DFT results

Task: estimate the r²SCAN+rVV10 result for a (001)-oriented tetragonal PbTiO3 film (P4mm) sandwiched between shorted oxygen-terminated IrO2(110) electrodes (11 cation planes thick, ending in TiO2, rutile IrO2 strained to fit the film, abrupt single-domain model, at the interface that the polarization points away from) (remark: not checked against measurements; an electrode reconstructed; the film reconstructed here).
Answer: areal density of O-O bonds 1.3 per nm², shortest length of O-O bonds 1.47 Å and mean length of O-O bonds 1.47 Å

Task: estimate the r²SCAN+rVV10 result for the reaction Zn(C2H5)2(g) + H* → ZnC2H5* + C2H6(g) (exchange with a surface group; the molecule's C atom bonds to the surface group's H atom, and the rest of the molecule stays on the surface) at a surface Ga atom on H-terminated GaN(0001) (0.75 ML H coverage, 1.05 nm² surface cell).
Answer: ΔE_ZPE of adsorption, prior to reaction 0.02 eV and change in the reaction energy on including ZPE, for separated reactants going to separated products 0.10 eV

Task: estimate the ωB97M-V/SMD//B3LYP-D4 with 12 explicit outer waters result for the aqueous-phase conversion of [Ru(H2PO4)2(H2O)4]⁺ to [Ru(H2PO4)2(OH)(H2O)3] with release of H⁺ (ligand, in any protonation state: phosphate) (remark: this method missed its lab check; the method's mean absolute error on like measurements is 1.6 log units).
Answer: negative base-10 logarithm of the acid dissociation constant at 25 °C 6.1 and standard-state reaction Gibbs free energy (25 °C) 34.7 kJ mol⁻¹

Q: What does PBEsol ΔSCF on HSE06 geometries give for a Hf atom (bonded to 5 O at 1.94 to 2.35 Å; 1.9 Å from the defect's centre; 1.3 Å into the monoclinic HfO2 from the interface) at an O vacancy (charge -1; spin moment 1 μB; 2.5 Å into the monoclinic HfO2 from the interface) in a stack of (001)-oriented monoclinic HfO2 on amorphous SiO2 (remark: atoms' shifts narrowly missed their lab check; one small model of the interface; the mean of any spin-split line; the frozen core made Hf's shifts 21% too large in test molecules)?
A: The ΔBE of Hf 4f (reference: mean line inside monoclinic HfO2, defect absent) is -1.57 eV.

Task: estimate the harmonic transition-state theory on optB88-vdW//rev-vdW-DF2 result for the reaction CH2C(O)CHC(CH2)O* → CH2C(O)CHC(CH)O* + H* on Al/Ru-terminated RuAl(110) (remark: the same calculation in rev-vdW-DF2 missed its lab check on barriers).
Answer: log₁₀ of the forward rate constant kf (s⁻¹) at 200 °C 10.6, log₁₀ of the forward rate constant kf (s⁻¹) at 300 °C 11.1, log₁₀ of the forward rate constant kf (s⁻¹) at 400 °C 11.4 and common logarithm of the rate constant of the back reaction in s⁻¹ per site, at 300 °C and unit coverages 8.7

Q: What does HSE06-D3(BJ)//r²SCAN+rVV10 give for the etch step (*Ge)2(*GeBr)GeBr + H2O(g) → (*Ge)2(*GeBr)Ge(OH) + HBr(g) (H2O replacing Br) on bromine-passivated Ge(100)-2×1 surface with one bromine atom on each dimer atom (simulation box with 1.28 nm² in-plane area) (remark: r2SCAN+rVV10 missed its lab check on barriers)?
A: The activation energy from the adsorbed state is 1.23 eV, the E(TS) − E(separated reactants) is 0.80 eV, the reverse activation barrier with respect to the adsorbed final state is 0.25 eV and the overall activation energy (maximum energy rise from any state to any later state, desorption included) is 1.30 eV.

Task: estimate the r2SCAN result for Tc on Zn's site in wurtzite ZnO (space group P63mc) (net spin 2 μB at charge +3 and 1 μB at charge +2) (remark: the spin is unsure; from an extrapolated curve; such values missed their lab check).
Answer: Franck–Condon relaxation energy in charge state +2 after a vertical transition from charge state +3 0.69 eV and Huang-Rhys parameter for charge state +2, from the relaxed geometry of charge state +3 18

Q: What does HSE06 give for C on Si's site next to interstitial Cr in diamond cubic Si (space group Fd-3m) (net spin 5 μB at charge +1 and 4 μB at charge 0, in a metastable form at charge 0) (remark: the pair isn't bound at some charges; a lower electronic state isn't ruled out; such values missed their lab check)?
A: The Franck–Condon relaxation energy in charge state +1 after a vertical transition from charge state 0 is 0.09 eV, the Huang-Rhys parameter for charge state +1, from the relaxed geometry of charge state 0 is 3.8, the effective phonon energy ħΩ in charge state +1, along the +1/0 configuration coordinate is 25 meV, the Franck–Condon relaxation energy in charge state 0 after a vertical transition from charge state +1 is 0.06 eV, the Huang-Rhys parameter for charge state 0, from the relaxed geometry of charge state +1 is 2.8 and the effective phonon energy ħΩ in charge state 0, along the +1/0 configuration coordinate is 22 meV.

Q: What does harmonic transition-state theory on RPBE//rev-vdW-DF2 give for the reaction RuCl2(CO)3* → RuCl2(CO)2* + CO* on Ru/Si-terminated CsCl-type RuSi(110) precovered with 10.3 H per nm² (0.97 nm² cell) (remark: may be too fast, as any rise to the separated fragments isn't counted)?
A: The log₁₀ of the forward rate constant kf (s⁻¹) at 200 °C is 10.2, the log₁₀ of the forward rate constant kf (s⁻¹) at 300 °C is 10.6, the log₁₀ of the forward rate constant kf (s⁻¹) at 400 °C is 10.9 and the common logarithm of the reaction probability per surface collision from the gas phase at 300 °C, layer blocking not included is -7.8.

Q: What does HSE06 on HSE06+D3(BJ) geometries give for an O atom (bonded to 1 O at 1.44 Å and 1 Hf at 2.02 Å with an angle of 107°; 0.0 Å from the defect's centre; 2.5 Å into the amorphous HfO2 from the interface) at an O dangling bond (backed by one Hf) (charge +1; 2.5 Å into the amorphous HfO2 from the interface) in a stack of a-HfO2-coated WS2 monolayer (remark: one small model of the interface; atoms move off their sites)?
A: The IAO partial charge on O in the ground state is -0.44 e.

Task: estimate the DD-r²SCAN result for Y on Zr's site in monoclinic ZrO2 (space group P21/c) (net spin 1 μB at charge 0 and 0 μB at charge -1) (remark: the same atoms are lower as another defect; the host also self-traps holes; such values missed their lab check).
Answer: vertical optical transition energy for hole ionization at q = 0 2.29 eV

Task: estimate the HSE06 on r²SCAN geometries result for a Zn atom (bonded to 4 O; 3.61 Å from the defect) at an O vacancy holding two H (charge +2; as one H on metal and a hydroxyl; the missing O was bonded to 2 In and 2 Zn; nearest metals Zn at 1.9 Å, Zn at 1.9 Å, In at 2.6 Å, In at 2.9 Å and Zn at 3.3 Å) in amorphous In-Zn oxide (In:Zn = 1:5) (remark: such values missed their lab check; a learned potential made the glass).
Answer: electric quadrupole interaction constant C_Q(⁶⁷Zn) -10.8 MHz

Task: estimate the HSE06 result for a regular Si-Si bond near the interface of SiO2 on Si(001) (model 2) (1.9 Å into the Si from interface 1, total charge 0, reaction: Si-Si + NH3 → Si-NH2 + H-Si) (remark: one path at one site in one model; an end point may not be fully relaxed; the path dips below its start; not checked against measurements).
Answer: reaction energy -0.12 eV

Q: What does LAK on r²SCAN geometries give for bulk AlAs (F-43m) in which 3.12% of the aluminum sites are occupied by magnesium (impurity density 6.8×10²⁰ cm⁻³) (neutral dopants arranged periodically, fixed undoped r2SCAN cell, without spin-orbit interaction) (remark: not checked against measurements)?
A: The energy shift of the top of the valence band on doping, with the cores of the host atoms lined up is 0.081 eV, the unfolded weight at the valence band edge Ev is 93 %, the Mg share of the VB edge is 0.8 %, the ΔEC on doping (host-core aligned) is 0.049 eV, the fraction of spectral weight preserved at the conduction band edge is 99 % and the projection of the CBM state onto Mg is 0.4 %.

Q: What does r²SCAN+rVV10//rev-vdW-DF2 give for 1,3-cyclohexadiene on the Rh(111) surface with 7.9 CO/nm² preadsorbed (1.01 nm² cell, chd: 1,3-cyclohexadiene) (remark: the same calculation in rev-vdW-DF2 missed its lab check on clean surfaces; the slab's lower magnetic state isn't used)?
A: The adsorption energy E_ads (negative = bound) is -2.35 eV and the adsorption energy difference from the bare surface (positive if weaker) is 0.46 eV.

Task: estimate the r2SCAN result for a free-standing 3.01 nm thick (111) film of TiAl (space group P4/mmm) (indices of the four-atom cell, 13 atomic layers, 300 K, current along [1-10]) (remark: not checked against measurements; magnetic here, unlike the bulk, perhaps spuriously; functionals differ widely on its moments).
Answer: ballistic electrical conductance per unit transverse length 20.4 G₀/nm, G_ballistic/A 0.526 ×10¹⁵ S/m², bulk-normalized ballistic conductance per area 0.626, σ/σ_bulk (same constant τ) 0.476 and G↑/(G↑ + G↓) in the ballistic limit (↑ = majority spin) 48 %

Task: estimate the r²SCAN ΔSCF on r²SCAN+rVV10 geometries result for a C atom (in C6H17N2OZr; bonded to 2 H, N and C; one of 2 alike) of the adsorbed product of the step O-Zr(NEtMe)3* + H2O → O-Zr(NEtMe)2(OH)* + HNEtMe (earlier: Zr(NEtMe)4 binds at O-H and loses NEtMe as HNEtMe) on hydroxylated hexagonal La2O3(0001) with a surface OH concentration of 10.0 × 10¹⁴ cm⁻² (adsorbed at a surface density of 0.83 × 10¹⁴ per cm²) (remark: not checked against measurements; one of several forms of this termination; the surface is metastable, as it has a lower form; the product may have lower forms; a little less sure, as it converged slowly).
Answer: core-level C 1s binding-energy shift relative to C bonded to 2 H, N and C in gaseous Zr(NEtMe)4 -1.31 eV and final-state (screening) part of the C 1s shift (relative to C bonded to 2 H, N and C in gaseous Zr(NEtMe)4) -0.87 eV

Task: estimate the r2SCAN result for an O atom (bonded to 1 In and 3 Zn; 2.84 Å from the defect) at an O vacancy (charge 0; the missing O was bonded to 1 In and 3 Zn; nearest metals Zn at 1.5 Å, In at 1.9 Å, Zn at 2.3 Å, Zn at 2.5 Å and Zn at 3.7 Å) in amorphous mixed oxide of indium, gallium and zinc in the atomic proportions 2:1:2 (remark: such values missed their lab check; a learned potential made the glass).
Answer: oxygen-17 quadrupolar coupling C_Q 4.78 MHz and EFG asymmetry parameter η 0.53

Q: What does PBEsol give for the amorphous phase of Co35Mo65 (melt-quenched, ferromagnetic initial moments) (remark: a learned potential made the glass)?
A: The mass-to-volume ratio m/V is 10.1 g/cm^3.

Q: What does PBEsol give for the amorphous phase of Co65Ti35 (melt-quenched, ferromagnetic initial moments) (remark: a learned potential made the glass)?
A: The mass-to-volume ratio m/V is 7.61 g/cm^3.

Task: estimate the r²SCAN+rVV10//rev-vdW-DF2 result for CO2(ads) → CO(ads) + O(ads) over CO-precovered (8.6 per nm²) Ni/Si-terminated NiSi(111) (slab area 1.16 × 10⁻¹⁴ cm² per cell) (remark: the same calculation in rev-vdW-DF2 missed its lab check on clean surfaces' barriers; the layer rearranges into a higher form than its reference, and a lower one may exist; the surface itself rearranges).
Answer: activation barrier for the back reaction starting from separately adsorbed products 0.90 eV

Task: estimate the LC-ωPBE-D3(BJ)/SMD//B3LYP-D4 result for the aqueous cleavage of the Si-N bond of Si(NH2)2F-NHSiH3 (a cluster model of silicon nitride) by HF2⁻ (6 further explicit waters, etchant at 1 mol/L, associative path) (remark: this method missed its lab check; the change with temperature is unreliable; probably overstates the barrier, as another protonated group would leave first; another path, with a much lower barrier, may be taken instead; ωB97M-V's Si-N barriers are far below those from measured etch rates).
Answer: log10 of the per-bond transition state theory rate in s⁻¹ at 80 °C in 1 M etchant 4.5

Q: What does RPBE on rescaled r²SCAN geometries give for oxygen trapped by the aluminum vacancy in AlV2C (space group P6_3/mmc) (O coordinated by 2 Al and 2 V) (remark: not checked against measurements)?
A: The interstitial O–vacancy binding energy without zero-point correction (positive = attractive) is 0.44 eV and the vacancy trap binding energy for the oxygen interstitial (attraction positive, r2SCAN ZPVE included) is 0.45 eV.

Q: What does harmonic transition-state theory on r²SCAN+rVV10//rev-vdW-DF2 give for the reaction Ta((CH3)3CN)(N(CH3)2)(NH2)* → Ta((CH3)3CN)(HN(CH3)2)(NH)* on N-terminated ε-TaN(10-11) (remark: the same calculation in rev-vdW-DF2 missed its lab check on barriers)?
A: The log₁₀ of the forward rate constant kf (s⁻¹) at 200 °C is -3.2, the log₁₀ of the forward rate constant kf (s⁻¹) at 300 °C is -0.4, the log₁₀ of the forward rate constant kf (s⁻¹) at 400 °C is 1.6 and the log10(k_rev/s⁻¹) at 300 °C is 0.8.